| Crystal | Space group | Theory | Result |
|---|---|---|---|
| defect chalcopyrite CdGa2Te4 | - | r2SCAN+rVV10 and r2SCAN | elastic stiffness constant C16 0.2 GPa |
| BrLaMoO4 | Pc, monoclinic | r²SCAN | elastic stiffness constant C46 0.0 GPa |
| ferroelectric orthorhombic HfO2 | - | r²SCAN | elastic stiffness constant C11 391 GPa; elastic stiffness constant C12 149 GPa; elastic stiffness constant C13 112 GPa; elastic stiffness constant C22 419 GPa; elastic stiffness constant C23 134 GPa; elastic stiffness constant C33 411 GPa |
| MgP4Si2Sr | I-4, tetragonal | r²SCAN | elastic stiffness constant C16 -1.4 GPa |
| TiVO4 | Cm | r2SCAN+U and HSE06 | elastic stiffness constant C44 61.2 GPa; elastic stiffness constant C55 76.5 GPa; elastic stiffness constant C66 37.7 GPa; elastic stiffness constant C15 -18.0 GPa; elastic stiffness constant C25 1.6 GPa; elastic stiffness constant C35 -9.6 GPa |
| Cu2GeSe4Sr | Ama2, orthorhombic | r²SCAN | elastic stiffness constant C11 95.7 GPa; elastic stiffness constant C12 31.5 GPa; elastic stiffness constant C13 32.8 GPa; elastic stiffness constant C22 69.7 GPa; elastic stiffness constant C23 18.9 GPa; elastic stiffness constant C33 97.0 GPa |
| ordered Ba0.5Sr0.5As | P-62m, hexagonal | r2SCAN+rVV10 and r2SCAN | elastic stiffness constant C11 67.1 GPa; elastic stiffness constant C12 29.3 GPa; elastic stiffness constant C13 27.4 GPa; elastic stiffness constant C33 69.6 GPa; elastic stiffness constant C44 28.4 GPa |
| AsP2Sb | Cm, monoclinic | r2SCAN+rVV10 and r2SCAN | elastic stiffness constant C44 51.5 GPa; elastic stiffness constant C55 9.9 GPa; elastic stiffness constant C66 16.5 GPa; elastic stiffness constant C15 -2.6 GPa; elastic stiffness constant C25 -2.5 GPa; elastic stiffness constant C35 2.9 GPa |